Calculated properties

| compound | symmetry | case | method | vacuum work function [eV] |
|---|---|---|---|---|
| cubic LaYAgCu(1 1 0) slab | F$\bar{4}$3m | 10.2-Å-thick slab | MS-PBEl | 2.84 |